{"formula": "low-density a-InGaZnO4 (ρ = 5.24 g/cm³)", "case": "O atom (bonded to 2 In and 1 Ga; 3.99 Å from the defect) at interstitial H (charge -1; as H on metal; nearest metals In at 1.8 Å, Zn at 2.7 Å, Zn at 2.7 Å, Ga at 2.9 Å and Ga at 3.3 Å)", "xc": "LAK on r²SCAN geometries", "remark": "such values missed their lab check; a learned potential made the glass; usually not the lowest form at this charge", "quadrupole coupling C_Q of ¹⁷O [MHz]": 3.71}